Simulation summary

rhombohedral LaAlO3 in R-3c, Ni on Al's site, net spin 1 μB at charge 0 and 2 μB at charge -1; DD-r2SCAN (remark: such values missed their lab check); emission width at 0 K (electron capture at charge 0) 0.64 eV
NbP (niobium phosphide) in I41md, isolated [110] nanowire with a diameter of 1.58 nm, made, 58 atoms per repeat, as Nb29P29; r2SCAN; share of the bulk's bonds lost in the ideal cut (bonds of up to 3.06 Å) 14 %; share of undercoordinated atoms in the ideal cut 45 %
restructured surface of fluorine-containing amorphous SiO2 following uptake of 5.5 HF per nm², reaction HF(g) → HF(surface, split or whole), 1.45 nm² cell; HSE06//r2SCAN+rVV10 (remark: not checked against measurements; a rebuilt layer, which a real surface needn't reach; one patch of a glass that a learned potential made); mean reaction energy (from 4.1 per nm² up to this coverage) -0.63 eV
amorphous In-Ga-Zn oxide (In:Ga:Zn = 3:1:1), Zn atom (bonded to 5 O; 2.54 Å from the defect) at interstitial H (charge -1; as a hydroxyl; nearest metals Ga at 2.4 Å, Zn at 2.5 Å, In at 2.6 Å, In at 2.8 Å and In at 2.9 Å); HSE06 on r2SCAN geometries (remark: such values missed their lab check; a learned potential made the glass; it may ionize in a larger cell; metals trap two of the electrons, and in HSE06 such forms are almost never as stable as charge +1; includes a lasting rearrangement of the glass); quadrupole coupling C_Q of ⁶⁷Zn -15.6 MHz
B1-MgO/B1-ZnO (001) superlattice, 3 and 1 cation planes in turn, stress-free, space group P4/mmm, pseudocubic axes a ≤ b, single domain at 0 K and fixed strain; PBEsol (remark: not checked against measurements; r2SCAN+rVV10 misses the rise in permittivity seen in real (Be,Mg)O films); mean static permittivity 12.8; static permittivity normal to the layers 12.4; static permittivity along a 13.1; static permittivity along b 13.1; static permittivity along c 12.4
MoO2Cl2 adsorbed on GaN(0001), with three Cl for every four top Ga atoms, coverage 0.95 per nm², intact; RPBE-D3//r2SCAN+rVV10 (remark: not checked against measurements; distant slab atoms move, so it may depend on the cell's size; the slab has an unscreened polarization field); adsorption energy (negative if bound) -0.26 eV
interstitial H in amorphous SnO2; HSE06 (remark: a learned potential made the glass; not checked against measurements; the RPA puts such levels lower in energy; some of its traps are shallow in r2SCAN, and may ionise in a larger cell); standard deviation over sites of the transition level (+1/-1) 0.25 eV; standard deviation over sites of the transition level (+1/-1, after any downhill hop at each charge) 0.28 eV
bare Ru(0001), band of the Si-C stretch of CH3 bonded to Si (the lower in wavenumber of 2 such; one mode per cell) at the reacting site after the step SiMe3* → SiMe2* + Me* (earlier: SiMe3(NMe2) dissociates at its bond to NMe2), 1.0 nm² cell; rev-vdW-DF2 (remark: not checked against measurements; the product may have lower forms); infrared intensity (per cell, field normal to the surface) 1.0 km/mol
layered hexagonal (held flat) GaN with Mg on 25% of the cation sites and Ge on 25% of the cation sites, stress-free, one quasi-random Ga24Mg12Ge12N48 cell; r2SCAN+rVV10; effective coordination number of N 3.9; mean bond length of N 1.971 Å
amorphous InGaZnO4 surface carrying 6.9 × 10¹⁴ OH/cm², band of the Al-Cl stretch of Cl bonded to Al (one mode per cell) at the reacting site before the step O-AlCl2* + H2O → O-AlCl(OH)* + HCl (earlier: AlCl3 monomer binds at O-H and loses Cl as HCl), 1.2 nm² cell; r2SCAN+rVV10 (remark: such values missed their lab check in r2SCAN+rVV10; one small patch, and a learned potential made the glass); harmonic wavenumber 538 cm-1; harmonic wavenumber with D in place of H 534 cm-1
ordered GeSe0.75S0.25 in P-1, Nb replacing Ge (Nb_Ge), an ordered alloy, on the 2i site with 1 S + 2 Se neighbours at a mean 2.53 Å; r2SCAN+rVV10 with HSE06 band edges (remark: less sure for a partly filled d or f shell; a charge may not be stable); transition level above valence band (+2/+1) 0.09 eV; transition level below conduction band (+2/+1) 1.36 eV; transition level above valence band (0/-1) 1.12 eV; transition level below conduction band (0/-1) 0.33 eV; transition level above valence band (-1/-2) 1.36 eV; transition level below conduction band (-1/-2) 0.10 eV
Ga-Zn-O in the amorphous phase (Ga:Zn at. ratio 1:5), Zn atom (neighbours O at 1.90, 1.92, 2.00 and 2.19 Å; nearest metal Ga at 3.06 Å; 2.63 Å from the defect) at interstitial H (charge +1; as a hydroxyl; nearest metals Zn at 2.4 Å, Ga at 2.5 Å, Zn at 2.6 Å, Ga at 2.6 Å and Zn at 2.8 Å); HSE06 ΔSCF on r2SCAN geometries (remark: not checked against measurements; a learned potential made the glass; without the cell's charged background, about 0.2 eV higher per unit of positive charge); core-level Zn 2p binding-energy shift (relative to its element's mean in the defect-free film) 0.52 eV
amorphous mixed oxide of indium, gallium and zinc in the atomic proportions 1:2:1, Ga atom (bonded to 4 O; 3.87 Å from the defect) at an O vacancy holding one H (charge +1; as H on metal; the missing O was bonded to 1 In, 1 Ga and 1 Zn; nearest metals Ga at 1.8 Å, Zn at 2.3 Å, In at 2.6 Å, Ga at 3.2 Å and Zn at 3.3 Å); LAK on r2SCAN geometries (remark: such values missed their lab check; a learned potential made the glass); quadrupole coupling C_Q of ⁷¹Ga 22.0 MHz
initially bare ZrN(100), after replacing 4.8 N per nm² by 3 F each, 0.84 nm² cell; r2SCAN+rVV10 (remark: a rebuilt layer, which a real surface needn't reach; from a provisional projection; its electronic state is in doubt); mean ICOHP of the intact back bonds to N before the modification (lifted surface Zr bonded to 5 F of the added atoms) -3.57 eV; mean ICOHP of the intact back bonds to N after the modification (lifted surface Zr bonded to 5 F of the added atoms) -4.12 eV
ZrO2(-111) (monoclinic, clean surface), Si atom (in Cl2Si; bonded to 2 Cl, and to 2 O of the surface) of the adsorbed product of the step SiCl3* → SiCl2* + Cl* (earlier: Si2Cl6 dissociates at its bond to SiCl3; SiCl3 = trichlorosilyl), coverage 0.75 per nm²; PBEsol ΔSCF on r2SCAN+rVV10 geometries (remark: not checked against measurements; the product may have lower forms); core-level Si 2p3/2 binding-energy shift (relative to Si bonded to 3 Cl and Si in gaseous Si2Cl6) -1.98 eV
protonolysis reaction GaF3 + CH3C(O)OH → Ga(CH3C(O)O)F2 + HF in the gas phase; transition-state theory with Eckart tunneling on r2SCAN-D4//ωB97X-D3(BJ) (remark: the same calculation in ωB97M-V missed its lab check on rates; in ωB97M-V at 300 °C it's limited by collisions, so only an upper bound; overstated, as the saddle lies below the reactants); log10 of the rate constant in cm³ molecule⁻¹ s⁻¹ (100 °C, high-pressure limit) -9.5; log10 of the rate constant in cm³ molecule⁻¹ s⁻¹ (200 °C, high-pressure limit) -9.4; log10 of the rate constant in cm³ molecule⁻¹ s⁻¹ (300 °C, high-pressure limit) -9.4; log10 of the rate constant in cm³ molecule⁻¹ s⁻¹ (400 °C, high-pressure limit) -9.4